DFT results

EuZn2Si2O7 (space group Cmcm)
functional: DFT-HSE06
theoretical bandgap energy: 1.93 eV

KTcBr6Cl (space group P1)
functional: DFT-HSE06
theoretical bandgap energy: 2.30 eV

CsKSnF4 (space group I4mm)
functional: DFT-HSE06
theoretical bandgap energy: 4.65 eV

PuI3 (space group R-3)
functional: DFT-HSE06
theoretical bandgap energy: 2.73 eV

Sr3Cu2Sb4 (space group C2/m)
functional: r²SCAN+rVV10
theoretical bandgap energy: 0.00 eV

NaPu(SO4)2 (space group I-4)
functional: DFT-r2SCAN
theoretical bandgap energy: 0.83 eV

Cs2Cu2NpSe4 (space group C2/m)
functional: DFT-HSE06
theoretical bandgap energy: 1.24 eV

NaBaSc(BO3)2 (space group R-3)
functional: DFT-HSE06
theoretical bandgap energy: 5.83 eV